Calculated properties

Task: estimate the HSE06 ΔSCF result for a Si atom (bonded to 4 Si at 2.29 to 2.40 Å; 1.0 Å into the Si from the interface) in a stack of atomistic model 4 of SiO2 on the (001) surface of silicon (remark: atoms' shifts narrowly missed their lab check; one small model of the interface; the frozen core made Si's shifts 12% too large in test molecules).
Answer: ΔBE(Si 2p) vs. the mean in the Si interior -0.28 eV

Task: estimate the r2SCAN-D4/SMD//B3LYP-D4 with no outer waters result for the aqueous conversion of [Fe(C2H4NO2)(H2O)4]²⁺ (octahedral, sextet, ligand bound by 1 O on N and 1 carbonyl O, protonated at amide N) to [Fe(C2H5NO2)(OH)(H2O)4]²⁺ (octahedral, sextet, ligand bound by 1 carbonyl O, protonated at O on N and amide N) (balanced by liquid water; ligand, in any protonation state: acetohydroxamate) (remark: not checked against measurements).
Answer: standard Gibbs energy change at 25 °C 43.8 kJ mol⁻¹

Q: What does RPBE//r2SCAN+rVV10 give for the reaction H(g) + H* → H2(g) (abstraction by a radical) at a surface Si atom on hydrogen-passivated silicon (110) surface (1.25 nm² cell) (remark: not checked against measurements)?
A: The E(separated products) − E(separated reactants) is -1.25 eV, the reaction energy from separated reactants to adsorbed products, before desorption is -1.24 eV and the ΔE_des of the gaseous product is 0.00 eV.

Q: What does B3LYP-D4/C-PCM with no outer waters give for the aqueous species Cd(NO3)(H2O)5⁺ (distorted pentagonal bipyramidal, singlet, ligand bound by 2 O; ligand, in any protonation state: nitrate)?
A: The O–H bond length for the most positively charged H is 0.972 Å, the zero-point vibrational energy is 355.2 kJ mol⁻¹ and the Cd coordination number is 7.